Calculated properties

## gas-phase reaction SiMe2Cl2 + HF → SiMe2FCl + HCl
transition-state theory on ωB97M(2)//PBE0-D3(BJ) results
remark: not checked against measurements; the barrier from the reactants' complex may be much higher
log10 of the pseudo-first-order rate constant in s⁻¹ at 100 Pa of co-reactant and 200 °C: -10.0
log10 of the pseudo-first-order rate constant in s⁻¹ at 100 Pa of co-reactant and 300 °C: -7.8
log10 of the pseudo-first-order rate constant in s⁻¹ at 100 Pa of co-reactant and 400 °C: -6.2